Simulation summary

Within r2SCAN, the fcc Cu Σ19(331)[1-10] STGB containing a solute Cl atom (solute concentration at the boundary of 1 atom/1.11 nm²) (remark: not checked against measurements) is found to have a free-surface segregation energy from a substitutional site in bulk Cu (negative if bound) (solute left where the cleavage finds it) of -3.80 eV.